Ga4Cu9Ca (I4/mcm, #140) / r²SCAN / modulus of rigidity: 26 GPa / elastic modulus (E): 73 GPa
CeRh2Au (P4/mmm) / r²SCAN / modulus of rigidity: 56 GPa / elastic modulus (E): 152 GPa